r2SCAN gives the VNi2Ga/c-BN(001) contact an interface energy of 3.89 J/m².
r2SCAN+rVV10 predicts that Au(001)/LaScO3(001) has a spacing of 2.23 Å.
r2SCAN+rVV10 with HSE06 band edges gives a GaS/Mo0.75W0.25S2 heterobilayer an electron barrier from the lower sheet into the upper of 0.565 eV.
r2SCAN with HSE06 band edges predicts that crystalline PtZn in contact with HfO2, interfacial oxygen 4.5 nm⁻² (remark: a learned potential made the glass; doubtful) has a hole barrier of 2.652 eV.
r2SCAN+rVV10 gives Os(0001) on YTaO4(010) (M′-fergusonite structure) (remark: this method failed a lab check: a work of adhesion's change between two substrates) a work of separation of 0.85 J/m², a work of adhesion (at most twice the metal's surface energy) of 0.85 J/m² and a contact angle of 140 degrees.
r2SCAN with hybrid band edges gives amorphous Si0.7P0.3O2.15 on GaN (remark: a learned potential made the glass; this method failed a lab check: barrier for electrons) an electron barrier of 4.385 eV.
r2SCAN+rVV10 predicts that a film of MgGeP2(110) on AgGaSe2(110) (remark: not checked against measurements) has a valence offset (film less substrate) of -0.24 eV and a conduction offset (film less substrate) of 0.63 eV.
r2SCAN predicts that the TaSi2/Si(110) contact, with segregated Be has an interface energy of 1.54 J/m².
r2SCAN predicts that Hf0.6Ti0.4O2/Si (remark: a learned potential made the glass; this method failed its lab check) has an insulator density of 6.734 g/cm³ and an insulator's optical permittivity of 4.366.
r2SCAN predicts that crystalline Ru3W in contact with ZrO2, interfacial oxygen 4.5 nm⁻² (remark: a learned potential made the glass) has a work function of the parted electrode of 5.654 eV and a unrelaxed work of separation of 2.525 J/m².
r2SCAN predicts that the ZrNi2Si2/β-Ga2O3(001) contact has an interface energy of 0.50 J/m².
r2SCAN+rVV10 gives the TaRu(101)/PdS(001) interface a shortest distance across of 2.29 Å and an interface dipole of -0.48 eV.
r2SCAN+rVV10 with HSE06 band edges gives Sb2S3(100) with a Ni3Se2(10-11) overlayer (remark: this method failed a lab check: a barrier's change between two metals on one substrate) an electron barrier of 0.53 eV and a hole barrier of 1.26 eV.
r2SCAN+rVV10 with HSE06 band edges predicts that Pnma MoO3(100) on F-43m AlP(110) has a valence offset (film less substrate) of -2.02 eV and a conduction offset (film less substrate) of -1.09 eV.
r2SCAN+rVV10 gives the YRh2(110)/La2Hf2O7(110) interface (remark: this method failed a lab check: work of separation) a work of separation of 1.34 J/m².
r2SCAN+rVV10 gives Ir(001)/α-silicon nitride-structured Si3N4(0001) (remark: this method failed its lab check) a work of separation of 2.87 J/m², a work of adhesion (at most twice the metal's surface energy) of 2.87 J/m² and a contact angle of 101 degrees.
r2SCAN predicts that crystalline Ir3Ni in contact with Al2O3 (remark: a learned potential made the glass; this method failed its lab check) has an effective work function of 5.066 eV.
r2SCAN gives MgAg on InAlAs2(110) an interface energy of 0.22 J/m².
r2SCAN predicts that YAs on Ge(001) has an interface energy of 0.65 J/m².
r2SCAN+rVV10 with dielectric-dependent hybrid r2SCAN band edges predicts that F-43m CdS(100) on P-4m2 AlInAs2(001) [zincblende (100)], fit 4 (remark: not checked against measurements) has a valence offset (film less substrate) of -1.23 eV and a conduction offset (film less substrate) of -0.22 eV.
r2SCAN+rVV10 predicts that Im-3m Li(110) on Pnma GdAlO3(100) (remark: this method failed a lab check: work of separation) has a work of separation of 1.39 J/m².
r2SCAN gives Ni impurity at the Pt site of the PtSi(110)/Si(111) heterointerface (1.3×10¹⁴ per cm²) (remark: an idealized interface; this method failed its lab check) an electron barrier of 0.40 eV and a hole barrier of 0.37 eV.
r2SCAN with HSE06 band edges predicts that crystalline TaV in contact with ZrO2 (remark: a learned potential made the glass; doubtful) has a hole barrier of 4.089 eV.
r2SCAN with HSE06 band edges predicts that Re3Zr in contact with HfO2 (remark: a learned potential made the glass; doubtful) has a hole barrier of 4.146 eV.